α-Si3N4 (P31c), Ce on Si's site, on the 6c site with 4 N neighbours at a mean 1.74 Å by DD-RSH-CAM → distance from the Ce atom to its nearest neighbour, N (charge -2) 2.40 Å, displacement of the Ce atom from the lattice site (charge -2) 2.23 Å, distance from the Ce atom to its nearest neighbour, N (charge -3) 2.47 Å, displacement of the Ce atom from the lattice site (charge -3) 2.29 Å, distance from the Ce atom to its nearest neighbour, N (charge -4) 2.27 Å, displacement of the Ce atom from the lattice site (charge -4) 0.45 Å
h-BN (P63/mmc), Ce on B's site by HSE06 hybrid DFT → distance from the Ce atom to its nearest neighbour, N (charge +1) 2.07 Å, displacement of the Ce atom from the lattice site (charge +1) 1.08 Å, distance from the Ce atom to its nearest neighbour, N (charge 0) 2.18 Å, displacement of the Ce atom from the lattice site (charge 0) 1.09 Å, distance from the Ce atom to its nearest neighbour, N (charge -1) 2.23 Å, displacement of the Ce atom from the lattice site (charge -1) 1.18 Å
wurtzite InN (P63mc), Ce on In's site by HSE06 hybrid DFT → distance from the Ce atom to its nearest neighbour, N (charge +1) 2.20 Å, displacement of the Ce atom from the lattice site (charge +1) 0.06 Å
AlN, Ce substituting for Al by r2SCAN meta-GGA → distance from the Ce atom to its nearest neighbour, N (charge 0) 2.22 Å, displacement of the Ce atom from the lattice site (charge 0) 0.01 Å, distance from the Ce atom to its nearest neighbour, N (charge -1) 2.25 Å, displacement of the Ce atom from the lattice site (charge -1) 0.03 Å